At the LC-ωPBE level, a Ga dangling bond with two As and one O back-bond near the Al2O3/Ga-terminated GaAs(001) interface (0.8 Å into the GaAs from interface 1, the upper cation-terminated (001) face of GaAs against Al2O3, total charge 0, reaction: among the atoms of Ga• + HF, a step that breaks As-Ga, Al-O and F-H and forms Al-F) (remark: one path at one site in one model; a more direct path may be much lower; an end point may not be fully relaxed; not checked against measurements) shows an energy of the transition state relative to the neutral dangling bond alone and HF in the gas of 0.15 eV.